{"formula": "free-standing (101) slab of tetragonal (P42/nmc) HfO2 with 5 cation layers", "case": "hkl in the 3.6 × 3.6 × 5.2 Å cell setting, NH-for-O substitution at 4 per 45 Å² on each face", "xc": "r2SCAN+rVV10", "remark": "not checked against measurements; it may have no barrier to the lower form; only metastable", "surface stress along the 7.13 Å cell edge (tensile positive) [N/m]": 5.30, "in-plane surface stress normal to the 7.13 Å lattice vector (positive = tensile) [N/m]": 5.60, "unsigned shear surface stress along the cell's 7.13 Å side [N/m]": 0.03}